First-principles data

crystal & case & theory & remark & result \\
\hline
reaction Rh(EtCp)(cod)* → Rh(EtCp)* + cod* on Rh(211) & cod: 1,5-cyclooctadiene & RPBE//rev-vdW-DF2 & the barrier may be far too high, as the path may not begin at the reactant's lowest pose; DFT didn't follow the whole path & transition-state energy relative to the gas-phase reactant 0.70 eV \\
reaction Ru(cymene)(tmm)* → Ru(cyclo[C(C(CH3)2)CHCHC(CH3)CHCH])(tmm)* + H* on Ru(0001) precovered with 7.5 CO per nm² & 1.59 nm² cell, cymene: p-cymene, tmm: trimethylenemethane & r2SCAN+rVV10//rev-vdW-DF2 & the same calculation in rev-vdW-DF2 missed its lab check on clean surfaces' barriers; the barrier may be far too high, as the path may not begin at the reactant's lowest pose; any barrier to entering the layer is left out & transition-state energy relative to the gas-phase reactant -1.47 eV \\
dissociation of adsorbed Ir(CH2CHCH2)(CO)3 to adsorbed Ir(CO)3 and CH2CHCH2 on the Ir(111) surface with CO preadsorbed at a coverage of 5.6 nm⁻² & surface cell area 1.61 nm² & RPBE//rev-vdW-DF2 & the barrier may be far too high, as the path may not begin at the reactant's lowest pose & transition-state energy relative to the gas-phase reactant 0.97 eV; change in transition-state energy from the clean surface, with both energies relative to the gas 1.81 eV \\
dissociation of adsorbed (CH3)3CNH2 into adsorbed (CH3)3CNH and H on (CH3)3CN-precovered Mo(110) (2.9 (CH3)3CN per nm²) & surface cell area 1.75 nm² & RPBE//rev-vdW-DF2 & - & transition-state energy relative to the gas-phase reactant 2.44 eV \\
the reaction SiH3N(CH3)2* → N(CH3)2* + SiH3* on Si-terminated NbSi2(10-12) precovered with 3.9 CH3O per nm² & 1.53 nm² cell & rev-vdW-DF2 & this method missed its lab check on clean surfaces' barriers; only an estimate, as no saddle converged; further bonds break past the saddle & transition-state energy relative to the gas-phase reactant -1.05 eV; change in transition-state energy from the clean surface, with both energies relative to the gas 0.35 eV \\
the reaction Si3H8* → SiH3SiHSiH3* + H* on Si-terminated C54-TiSi2(111) precovered with 8.8 Br per nm² & 1.36 nm² cell & RPBE//rev-vdW-DF2 & the layer has a lower arrangement that the search missed; the surface itself rearranges; counts from the reactant's rearranged layer; the top may be too high, as its layer is in a higher form than the reactant's; the search may have missed a lower arrangement of the layer; may include a further rebuilding of the surface; the layer is metastable & transition-state energy relative to the gas-phase reactant 3.59 eV \\
reaction Co(tmeda)Cl2* → Co(tmeda)Cl* + Cl* on Si-terminated CoSi2(111) precovered with 5.4 CH3 per nm² & 1.49 nm² cell, tmeda: tetramethylethylenediamine & r2SCAN+rVV10//rev-vdW-DF2 & the same calculation in rev-vdW-DF2 missed its lab check on clean surfaces' barriers; the surface itself rearranges; the barrier may be too low, as DFT didn't follow the whole path; any barrier to entering the layer is left out & transition-state energy relative to the gas-phase reactant -1.69 eV \\
elementary step Ru(CO)4* → Ru(CO)3* + CO* on RuAl(110) with mixed Al/Ru termination & - & rev-vdW-DF2 & this method missed its lab check; the barrier may be far too high, as the path may not begin at the reactant's lowest pose; it probably has a faster way to split; the saddle is mainly another motion than the bond's breaking; further bonds break past the saddle & transition-state energy relative to the gas-phase reactant -4.64 eV \\
NH3(ads) → NH2(ads) + H(ads) over N-precovered (6.2 per nm²) Ru/Si-terminated RuSi(110) of the CsCl type & surface cell area 0.97 nm² & optB88-vdW//rev-vdW-DF2 & the same calculation in rev-vdW-DF2 missed its lab check on clean surfaces' barriers; the surface itself rearranges; any barrier to entering the layer is left out & transition-state energy relative to the gas-phase reactant -0.05 eV \\
SiH2Cl2(ads) → SiHCl2(ads) + H(ads) on Si-terminated RhSi(011), MnP structure with axes b < a < c, at an Cl precoverage of 8.8 nm⁻² & surface cell area 1.58 nm² & RPBE//rev-vdW-DF2 & - & transition-state energy relative to the gas-phase reactant 2.19 eV \\
the reaction Ni(Me-amd)2* → Ni(CH3NC(CH3)NCH2)(Me-amd)* + H* on Al/Ni-terminated NiAl(110) precovered with 2.4 Me-amd per nm² & 1.64 nm² cell, Me-amd: N,N'-dimethylacetamidinate & r2SCAN+rVV10//rev-vdW-DF2 & the same calculation in rev-vdW-DF2 missed its lab check on clean surfaces' barriers; any barrier to entering the layer is left out & transition-state energy relative to the gas-phase reactant -0.89 eV \\